r2SCAN-D4//ωB97X-D3(BJ) predicts that the gas-phase dissociative electron attachment e⁻ + AlCl2(OMe) → AlCl2 + OCH3⁻ (remark: not checked against measurements) has a thermochemical threshold energy at 0 K of 3.14 eV.

HSE06 (relaxed in HSE06) predicts that substitutional Cl at the O site in a-InGaZnO with In:Ga:Zn = 1:3:6 (at an O site originally bonded to Ga at 1.85 Å, Zn at 1.96 Å, Zn at 2.05 Å, In at 2.63 Å, Fermi level at the conduction band minimum, against ½Cl2 and ½O2) (remark: a learned potential made the glass; not checked against measurements; one site in one model) has a formation energy (charge +1) of 1.92 eV and a formation energy (charge -1) of 3.21 eV.

LC-ωPBE-D3(BJ)/SMD//B3LYP-D4 gives the aqueous Ge(GeH3)(SiH3)(OH)-SiH3 + HF2⁻ reaction (Ge–Si cleavage, SiGe cluster model) (3 further explicit waters, etchant at 1 mol/L, direct path with no adduct) (remark: this method missed its lab check; rough, as its top isn't a saddle; ωB97M-V's barriers for Ge and SiGe are far above those from measured etch rates) a Gibbs energy barrier at 25 °C (largest rise from the reactants or any minimum reached first) of 163.2 kJ/mol and a log10 of the Eyring rate per bond in s⁻¹ (25 °C, 1 mol/L of etchant) of -15.8.

HSE06 on r2SCAN+rVV10 geometries predicts that an SnS-type monolayer of SnTe (at +4% strain along the armchair axis with the other axis held, in a form with no polar shift, on the polar form's lattice) (remark: not checked against measurements) has an energy relative to the polar form of 74.05 meV per 4-atom cell.

HSE06-D3//r2SCAN+rVV10 gives MeSO3H adsorbed on bare monoclinic WO3(001) (coverage 0.92 per nm², intact) (remark: not checked against measurements) an adsorption energy (negative if bound) of -1.28 eV.

rev-vdW-DF2 on r2SCAN+rVV10 geometries predicts that single aluminum adatom on an unsupported perfect monolayer of h-BN (remark: the same calculation in r2SCAN+rVV10 missed its lab check) has a binding energy (at its deepest site, against the free atom, positive if bound) of 0.32 eV and an energy relative to the free atom (at the transition state for passing through) of 5.34 eV.

optB88-vdW//r2SCAN+rVV10 gives the reaction Ru(C6H6)(chd) → RuC12H14(H)* (in which its Ru-C bond parts, with what it took from the surface in brackets; Ru(C6H6)(chd) = (benzene)(1,3-cyclohexadiene)ruthenium) on Si(100)-(2×1) with two H per dimer, one on each dimer atom (1.18 nm² cell) (remark: r2SCAN+rVV10 missed its lab check on barriers; a lower path may exist) an activation barrier (from the adsorbed state) of 1.27 eV and a transition-state energy (relative to the separated reactants) of 0.53 eV.

DFT (PBEsol) gives Ta on Ru's site at the basal ⟨a⟩ edge dislocation in Ru (space group P63/mmc) (Burgers vector 1/3⟨11-20⟩, line along ⟨1-100⟩, glide plane (0001), one defect per 9.3 Å of line) a distance from Ta to its nearest atom (in the bulk) of 2.66 Å and a Löwdin charge of Ta (in the bulk) of 0.14 e.

HSE06 hybrid DFT predicts that the vacancy–C complex (V_O–C_O) in monoclinic zirconium(IV) oxide (charge -1, spin 1/2, on the O site with 4 Zr at a mean 2.21 Å and the O site with 3 Zr at a mean 2.09 Å, about C1 symmetry, nucleus: C with 4 Zr at 2.10 to 2.19 Å, part of the defect, 4.38 Å from the atom with the most spin) has an isotropic ¹³C hyperfine coupling a of -0.62 MHz, an axial ¹³C hyperfine coupling b (A∥ = a + 2b) of 3.33 MHz, a net spin on the atom (in its Voronoi cell) of 0.045 electrons and a net p spin on the atom (in its PAW sphere) of 0.009 electrons.

rev-vdW-DF2//r2SCAN+rVV10 predicts that the etch step (*Ge)2(*GeCl)GeCl → (*Ge)2GeCl2 + *Ge (Cl moving from its neighbour; once the site has reacted with 1 Cl2) on clean Ge(100)-p(2×2) with buckled dimers (1.28 nm² cell) (remark: r2SCAN+rVV10 missed its lab check on barriers) has an activation barrier of 1.24 eV.

harmonic transition-state theory on rev-vdW-DF2 gives the surface reaction Al(CH3)2F_ads → Al(CH3)F_ads + CH3_ads on Al3Ta(110), Al termination (remark: this method missed its lab check on barriers; the saddle has no imaginary mode on a rigid slab) a log10 of the forward rate constant in s⁻¹ (200 °C) of 8.5, a log10 of the forward rate constant in s⁻¹ (300 °C) of 9.3, a log10 of the forward rate constant in s⁻¹ (400 °C) of 9.9, a log10 of the backward rate constant in s⁻¹ (300 °C, per site at unit coverages) of 9.9 and a log10 of the reaction probability per collision from the gas (300 °C) of 0.0.

r2SCAN meta-GGA gives H trapped at a vacancy of Si in Pd2Si (space group P-62m) (the lowest of the inequivalent Si sites, H next to 3 Pd) a shortest H-Pd distance of 1.77 Å and a distance of H from the nearest ideal Si site (a vacated one) of 1.18 Å.

optB88-vdW//rev-vdW-DF2 gives the elementary step AlBrCl2* → AlBrCl* + Cl* at the Al/Sc-terminated (111) surface of Al3Sc (remark: the same calculation in rev-vdW-DF2 missed its lab check) an activation barrier from the adsorbed reactant of 0.20 eV and an energy of the transition state relative to the gas-phase reactant of -1.80 eV.

rev-vdW-DF2//r2SCAN+rVV10 gives the reaction Hf* + 4 F* + HCOOH(g) → HfF3(HCOO)(g) + HF(g) at the added Hf atom (originally bonded to 6 F) on HfF4(100) with a single HfF4 unit added (1.52 nm² cell) (remark: r2SCAN+rVV10 missed its lab check on which materials etch) an overall reaction energy per atom removed of 1.64 eV.

transition-state theory with Eckart tunneling on r2SCAN-D4//ωB97X-D3(BJ) predicts that the gas-phase silylation SiH(CH3)3 + SiH4 → CH3SiH(CH3)SiH3 + CH4 (remark: not checked against measurements) has a log10 of the rate constant in cm³ molecule⁻¹ s⁻¹ (100 °C, high-pressure limit) of -53.4, a log10 of the rate constant in cm³ molecule⁻¹ s⁻¹ (200 °C, high-pressure limit) of -44.8, a log10 of the rate constant in cm³ molecule⁻¹ s⁻¹ (300 °C, high-pressure limit) of -39.2 and a log10 of the rate constant in cm³ molecule⁻¹ s⁻¹ (400 °C, high-pressure limit) of -35.1.

dielectric-dependent range-separated hybrid r2SCAN gives isolated C adatom on an unsupported hBN monolayer (remark: such values missed their lab check) a transition level above valence band (+1/0) of 1.92 eV, a transition level relative to the vacuum level (+1/0) of -5.92 eV, a transition level above valence band (0/-1) of 4.70 eV, a transition level relative to the vacuum level (0/-1) of -3.14 eV, a transition level above valence band (-1/-2) of 6.98 eV and a transition level relative to the vacuum level (-1/-2) of -0.87 eV.

r2SCAN+rVV10 predicts that Si DB with N_2O backbonding near the Si4O5N2/Si(001) interface (4.1 Å into the amorphous Si4O5N2 from interface 1, total charge 0, reaction: Si-F + H2O → Si-OH + HF) (remark: one path at one site in one model; an end point may not be fully relaxed; the path dips below its end; the products have a lower arrangement; not checked against measurements) has an energy of the final state relative to the neutral passivated site alone and H2O in the gas of 0.38 eV.

transition-state theory on rev-vdW-DF2//r2SCAN+rVV10 predicts that tris(acetylacetonato)ruthenium adsorbed on a full inhibitor layer of bis(dimethylamino)dimethylsilane (bound by SiMe2(NMe2)2 + H* → SiC4H12N* + C2H7N; 2.1 per nm²), less one molecule per cell, on a-SiO2 with an OH site density of 4.1 sites/nm² (1.45 nm² cell) (remark: not checked against measurements; one patch of a glass that a learned potential made; the reference layer relaxed to a lower form; the slab has a lower form; with estimated vibrations) has a Arrhenius activation energy of molecular desorption (250 °C) of 0.98 eV, a log10 of the rate constant of molecular desorption in s⁻¹ (150 °C) of 7.6, a log10 of the rate constant of molecular desorption in s⁻¹ (250 °C) of 9.9 and a log10 of the rate constant of molecular desorption in s⁻¹ (350 °C) of 11.4.

optB88-vdW//r2SCAN+rVV10 predicts that the reaction O-H* + HfCp2Me2 → O-Hf(C5H5)2Me* + CH4 (HfCp2Me2 = bis(cyclopentadienyl)dimethylhafnium) at a full inhibitor layer of butanethiol (bound by BuSH + OH* → C4H9S* + H2O; 3.3 per nm²) on a-HfO2 with an OH site density of 6.7 sites/nm² (1.19 nm² cell) (remark: not checked against measurements; a spectator ligand has slipped on or left its metal; a surface atom is drawn up, over an unknown barrier; an unconfirmed saddle; one patch of a glass that a learned potential made) has a transition-state energy (relative to the separated reactants) of 1.31 eV, an activation barrier (from the adsorbed state) of 2.24 eV and a shift of the transition-state energy by the inhibitor (inhibited less uninhibited surface, each at its best site) of 1.77 eV.

r2SCAN+rVV10 gives a pseudomorphic Pd overlayer on Ru(0001) (remark: this method missed its lab check on wetting; this method wrongly makes the bulk metal magnetic) an energy per atom to add monolayer 1 from the unstrained bulk metal (negative if it wets) of -0.47 eV, an energy per atom to add monolayer 2 from the unstrained bulk metal of 0.04 eV, an energy per atom to add monolayer 3 from the unstrained bulk metal of 0.05 eV and a change in surface energy from the first monolayer, against the bulk metal of -1.19 J/m².

LDA on r2SCAN geometries predicts that the (111) extrinsic stacking fault in cubic gallium monophosphide (GaP) (space group F-43m) has a step in an electron's potential energy across the fault (going towards the cation face) of -0.020 eV.

DD-RSH-CAM gives Al incorporated on the Mo sublattice in hexagonal molybdenum(IV) telluride (remark: this charge state isn't settled) a distance from the Al atom to its nearest neighbour, Te (charge -2) of 2.73 Å and a displacement of the Al atom from the lattice site (charge -2) of 0.09 Å.

rev-vdW-DF2 predicts that an adatom of Bi on free-standing monolayer 2H-MoSe2 (remark: not checked against measurements) has a formation energy when neutral (from solid Bi) of 2.38 eV.

HISS predicts that O vacancy with added H near the amorphous SiO2/amorphous InGaZnO4 interface (2.2 Å into the amorphous InGaZnO4 from interface 2) (remark: one site in one model; shallow levels aren't counted; the passivant doesn't stay bonded at the defect; includes a wider rearrangement of the stack) has a stable charge across the gap of amorphous InGaZnO4 of 3 e.

optB88-vdW//rev-vdW-DF2 gives CH3CHCH2 adspecies on the Al termination of RuAl(100) (remark: the same calculation in rev-vdW-DF2 missed its lab check on binding energies) a harmonic free energy of adsorption at 10 Pa (200 °C) of 0.30 eV, a harmonic free energy of adsorption at 10 Pa (300 °C) of 0.56 eV and a harmonic free energy of adsorption at 10 Pa (400 °C) of 0.82 eV.

LAK on r2SCAN geometries predicts that an In atom (bonded to 6 O; 2.70 Å from the defect) at interstitial H (charge -1; as a hydroxyl; nearest metals Ga at 2.6 Å, In at 2.7 Å, In at 2.8 Å, In at 2.9 Å and Zn at 2.9 Å) in a-InGaZnO (In:Ga:Zn = 1:4:1) (remark: such values missed their lab check, which had only other elements; a learned potential made the glass; metals trap two of the electrons, and in HSE06 such forms are almost never as stable as charge +1; includes a lasting rearrangement of the glass) has a quadrupole coupling C_Q of ¹¹⁵In of -173 MHz.

r2SCAN with HSE06 band edges + a polaron self-interaction correction predicts that Gd on Zr's site in HfZrO4 (space group P-1) (an ordered alloy) (remark: a charge may not be stable; the host's gap may be too narrow; the carriers probably lie mostly on the host's atoms; this method missed its lab check; 4f levels left out) has a transition level above valence band (+1/0) of 0.66 eV, a transition level below conduction band (+1/0) of 4.72 eV, a transition level above valence band (0/-1) of 0.77 eV and a transition level below conduction band (0/-1) of 4.61 eV.

ωB97X-D3(BJ) predicts that gaseous TaF5(NH3)⁻ (doublet, anion of: amminepentafluorotantalum) has a zero-point energy of 1.291 eV.

r2SCAN meta-GGA gives La incorporated on the Ti sublattice in rutile (titanium(IV) oxide) a Bader charge of the La atom (defect charge +1) of 2.18 e and a Bader charge of the La atom (defect charge -1) of 2.14 e.

r2SCAN meta-GGA predicts that HfO2:Te (Pca2₁, Te on 3.12% of cation sites) (stress-free, one quasi-random Hf31TeO64 cell, uniform polarization reversal through the tetragonal structure) (remark: the same calculation in r2SCAN+rVV10 missed its lab check; real films switch at far lower fields) has an intrinsic coercive field from the path's steepest slope (forward) of 22.4 MV/cm and an intrinsic coercive field from the path's steepest slope (backward) of 22.5 MV/cm.

RPBE//rev-vdW-DF2 gives AlH2I(ads) on CoAl(110) with Al/Co termination (remark: the same calculation in rev-vdW-DF2 missed its lab check on binding energies; some starts fell apart, so it may be short-lived) a harmonic free energy of adsorption at 10 Pa (200 °C) of -1.75 eV, a harmonic free energy of adsorption at 10 Pa (300 °C) of -1.50 eV and a harmonic free energy of adsorption at 10 Pa (400 °C) of -1.26 eV.

DFT (PBEsol) predicts that Cu segregated at the Σ3 (112)[1-10] symmetric tilt grain boundary in fcc Rh (one solute atom per 0.71 nm²) (remark: the same calculation in r2SCAN missed its lab check) has a segregation energy from a substitutional site in bulk Rh (negative if bound) (most stable site) of -0.17 eV.